DFT results

Compound & Space group & System & experiment & Method & Remark & ΔE_f [eV/atom] \\
\hline
MgPd₂Ga & Fm-3m, cubic & - & - & WC & - & -0.7 \\
Na₃Sr₃Sb₂Bi & P-62m, hexagonal & - & - & DFT (LDA) & - & -0.9 \\
HfTaNbWSi2 & Ama2 & - & - & SCAN+rVV10 & doubtful: it includes the strain energy of another functional's geometry & -0.5 \\
ordered PbMg₀.₅Hg₀.₅Te₂ & Cmmm, orthorhombic & - & - & DFT-r2SCAN & - & -0.4 \\
TlGaF₆ & R-3, rhombohedral & - & - & SevenNet-0 (machine-learned potential) & - & -2.2 \\
CuInTe₂ & Pmn2₁, orthorhombic & - & CuInTe2 (I-42d): formation enthalpy = -107.1 kJ/mol, or -0.2775 eV/atom & DFT-r2SCAN & - & -0.3 \\
Hf₃Au₃Zn₃Al₂Ga & P-1, triclinic & - & - & PET-OMat-S (machine-learned potential) & - & -0.4 \\
ordered Al₀.₅Ga₀.₅N & P3m1, trigonal & ordered, space group P3m1, 12% unlike pairs & - & PET-MAD-S 1.6+D3(BJ) (machine-learned potential) & - & -1.2 \\
PbMg₂S₃ & P3m1, trigonal & - & - & RPA@r2SCAN & - & -1.3 \\
ordered Mg₀.₅Cd₀.₅Y₃Sn₂ & P4/mmm, tetragonal & - & - & MACE-MPA-0 (machine-learned potential) & - & -0.5 \\
BaNiO3-type BaTiSe₃ & - & - & - & optPBE-vdW & - & -1.6 \\
Ca₂LaAg₂Ga₇ & R-3m, rhombohedral & - & - & DFT-r2SCAN & - & -0.4 \\
Li₃VO₄ & I-42m, tetragonal & - & - & DFT-PBEsol & - & -2.4 \\
ordered Hg₀.₅Cd₀.₅S₀.₂₅Te₀.₇₅ & Pmmm, orthorhombic & - & - & GAM & - & 0.0 \\
BaTiF6 & R-3m & - & - & SOGGA & doubtful: it includes the strain energy of another functional's geometry & -3.6 \\
Heusler MnNi₂Sb & Fm-3m, cubic & - & - & PET-OMat-S (machine-learned potential) & - & -0.1 \\